{"formula": "NaTlSrCl6", "sg": "P-31c, No. 163", "xc": "r2SCAN + spin-orbit coupling", "valence spin splitting [meV]": 0.00, "valence spin splitting coefficient α [eV Å]": 0.00, "conduction spin splitting [meV]": 0.00, "conduction spin splitting coefficient α [eV Å]": 0.00}
{"formula": "strontium magnesium molybdate", "sg": "C2/m, No. 12", "xc": "r2SCAN", "hole mass (along b) [m_e]": 1.6, "hole mass (along c) [m_e]": 1.7, "hole mass (normal to the bc plane) [m_e]": 6.9}